First-principles data

We ran r2SCAN+rVV10 on a free-standing (011) slab of polar orthorhombic (Pca21) Hf0.5Zr0.5O2 with 8 cation layers (polar axis c, Hf and Zr in alternate planes, at -3% biaxial strain, bare, faces named by its polarization as cut) (remark: this method missed its lab check; the film left that phase as it relaxed, and what it became depends on the search) and found that its (d_1,2 − d_bulk)/d_bulk for cation planes numbered from the +P face is -32.8 %, its (d_2,3 − d_bulk)/d_bulk for cation planes numbered from the +P face is 35.1 %, its (d_3,4 − d_bulk)/d_bulk for cation planes numbered from the +P face is -25.0 %, its (d_4,5 − d_bulk)/d_bulk for cation planes numbered from the +P face is 29.8 %, its (d_5,6 − d_bulk)/d_bulk for cation planes numbered from the +P face is -25.1 % and its (d_6,7 − d_bulk)/d_bulk for cation planes numbered from the +P face is 35.1 %.
When a free-standing (110) film of 8 cation layers cut from polar orthorhombic (Pca21) ZrO2 (polar axis c, with 1 HF taken up on each face per 37 Å² cell) is calculated with r2SCAN+rVV10 (remark: not checked against measurements), the percent change in the distance between cation planes 1 and 2 with respect to the bulk (counting inward from each surface and averaging the two) is -7.8 %, the percent change in the distance between cation planes 2 and 3 with respect to the bulk (counting inward from each surface and averaging the two) is 3.3 %, the percent change in the distance between cation planes 3 and 4 with respect to the bulk (counting inward from each surface and averaging the two) is -1.8 % and the percent change in the distance between cation planes 4 and 5 with respect to the bulk (counting inward from each surface and averaging the two) is 1.0 %.